Computed values

| formula | space group | case | experiment | method | result |
|---|---|---|---|---|---|
| MgHgZn3S5 | R3m | - | - | LDA | hole mass (harmonic mean over directions) 0.453 m_e |
| rock-salt CaO | - | under biaxial strain of +1% in the (001) plane | unstrained CaO (NaCl type, Fm-3m): smallest direct gap 6.88 eV (single crystal, 2 K, direct gap at X point) | WC | computed smallest direct gap 3.911 eV |